First-principles data

Within transition-state theory on optB88-vdW//r²SCAN+rVV10, the reaction O-[C3H9Si]* + TiBr4 → O-TiBr3* + [C3H9Si]Br at a full inhibitor layer of (dimethylamino)trimethylsilane (bound by SiMe3(NMe2) + H* → SiC3H9* + C2H7N; 0.7 per nm²) on methylated amorphous SiO2 (a model of SiOCH), with 2.8 Si-CH3 and 1.4 OH per nm² (1.45 nm² cell, gas at 10 Pa) (remark: not checked against measurements; one patch of a glass that a learned potential made; the slab may have a lower form; with estimated vibrations) is found to have a log10 of the net rate per site in s⁻¹, ignoring competing reactions (250 °C) of -12.0, a log10 of the net rate per site in s⁻¹, ignoring competing reactions (400 °C) of -9.4 and a log10 of the net rate per site in s⁻¹, ignoring competing reactions (550 °C) of -7.6.